DFT results

transition state 2 in the aqueous-phase scission of the Si-Si bond of Si(OH)3-SiF3, a cluster model of Si, by the F⁻ anion, 3 further explicit waters, etchant at 1 mol/L, associative path; at this point: Si-Si breaks by ωB97M-V/SMD//B3LYP-D4 -> WBI of the Si–Si bond to the leaving group 0.37, q_IAO(central Si) 1.82 e, charge of the departing Si atom in the intrinsic atomic orbital basis 1.16 e